compound; symmetry; system; method; remark; result
tetragonal La2Ni4PdSi3; No. 115; -; r²SCAN; -; "D_calc 7.117 g/cm³; mean nearest-neighbour distance 2.518 angstrom; unit cell dimension a 4.099 angstrom; c lattice constant 9.766 angstrom; Pd-site bond length averaged over the 4 nearest neighbours 2.485 angstrom"
La4RhCu3; Pmm2; -; GGA-PBEsol; -; Debye characteristic temperature from elastic data 158.4 K
rhombohedral TiSn3S6Se2; No. 166; -; GGA-PBEsol; -; enthalpy of formation -0.60 eV/atom
cubic Ti3GeO; No. 221; -; r²SCAN; doubtful; atomic volume 13.8 Å^3/atom
Nb2NiAl3; R-3m; -; RPA@r2SCAN; -; enthalpy of formation -0.52 eV/atom
In2PSb; P-4m2; at 1.5 GPa; HSE; -; mean carrier speed at the Fermi energy 11.27 10⁵ m/s
orthorhombic NpPt; No. 63; +3% (001) biaxial strain, out-of-plane dimension fixed; LDA; -; total magnetic moment per atom 1.95 Bohr magnetons per atom
NpS; Fm-3m; +2.4% biaxial strain in the (001) plane; HSE12s; -; calculated band gap Eg 0.00 eV